Calculated properties

Formula	Case	Method	Remark	E_IS − [E(neutral passivated site) + E(H2S, gas)] [eV]
Si0.75Ge0.25(001)/SiO2 interface with Si0.75Ge0.25 pseudomorphically strained to Si	Si dangling bond (backed by two Si and one Ge, a centre of the Pb family) near the interface, 0.9 Å into the Si0.75Ge0.25 from interface 1, total charge 0, reaction: Si-H + H2S → Si-SH + H2	DFT-r2SCAN	one path at one site in one model; the reactants have a lower arrangement; not checked against measurements	0.77